{"compound": "Nb3MoSe8", "space_group": "Pmm2, no. 25", "system": "+3% biaxial strain in the (010) plane, other dimensions held", "method": "rev-vdW-DF2", "calculated bandgap energy [eV]": 0.0}
{"compound": "In5AlAs6", "space_group": "Cm, no. 8", "system": "on the lattice of In5AlSb6", "method": "PBE0", "calculated bandgap energy [eV]": 0.3}